Formula, Case, Theory, Remark, Core-level Pt 4f7/2 binding-energy shift (relative to Pt bonded to 8 C in gaseous Pt(MeCp)Me3) [eV], Initial-state part of the Pt 4f7/2 shift (relative to Pt bonded to 8 C in gaseous Pt(MeCp)Me3) [eV], Final-state (screening) part of the Pt 4f7/2 shift (relative to Pt bonded to 8 C in gaseous Pt(MeCp)Me3) [eV]
clean AlN(10-10), "Pt atom (bonded to 3 C, and to 2 N of the surface) of adsorbed Pt(MeCp)Me3 (with a ligand detached from its metal), 1.08 nm⁻² coverage", r2SCAN ΔSCF on r2SCAN+rVV10 geometries, "not checked against measurements; partly dissociated, with a bond stretched by over 18%; less sure for a transition metal in a compound", -0.11, 1.24, -1.35